Simulation summary

- Bi2TeS2 in #160: the RPA on parting layers (on PBEsol's orbitals, with r2SCAN+D4's spacing and relaxation) RPA interlayer binding energy 19.7 meV Å⁻²
- Mg(SH)Cl in #186: the RPA on parting layers (on PBEsol's orbitals, with r2SCAN+rVV10's spacing and relaxation) RPA interlayer binding energy 16.2 meV Å⁻²
- ZrWMoO8 in #156: the RPA on parting layers (on PBEsol's orbitals, with r2SCAN+D4's spacing and relaxation) RPA interlayer binding energy 25.3 meV Å⁻²
- LiBiO2 in #72: the RPA on parting layers (on PBEsol's orbitals, with r2SCAN+rVV10's spacing and relaxation) RPA interlayer binding energy 25.0 meV Å⁻²
- brucite Mg(OH)2 in P-3m1: the RPA on parting layers (on PBEsol's orbitals, with r2SCAN+rVV10's spacing and relaxation) RPA interlayer binding energy 19.1 meV Å⁻²
- ilmenite-type TlSbO3: the RPA on parting layers (on PBEsol's orbitals, with r2SCAN+rVV10's spacing and relaxation) RPA interlayer binding energy 10.2 meV Å⁻²
- SnO in #31: the RPA on parting layers (on PBEsol's orbitals, with r2SCAN+rVV10's spacing and relaxation) RPA interlayer binding energy 17.5 meV Å⁻²
- PrO(NO3) in #39: the RPA on parting layers (on PBEsol's orbitals, with r2SCAN+D4's spacing and relaxation) RPA interlayer binding energy 12.1 meV Å⁻²
- Ga2SnBr6 in #146: the RPA on parting layers (on PBEsol's orbitals, with r2SCAN+rVV10's spacing and relaxation) RPA interlayer binding energy 9.8 meV Å⁻²
- InGeTe3 in P-31m: the RPA on parting layers (on PBEsol's orbitals, with r2SCAN+rVV10's spacing and relaxation) RPA interlayer binding energy 17.0 meV Å⁻²
- BiScTe3 in #160: the RPA on parting layers (on PBEsol's orbitals, with r2SCAN+D4's spacing and relaxation) RPA interlayer binding energy 20.0 meV Å⁻²
- hexagonal Bi2Ge2Te5: the RPA on parting layers (on PBEsol's orbitals, with rev-vdW-DF2's spacing and relaxation) RPA interlayer binding energy 14.9 meV Å⁻²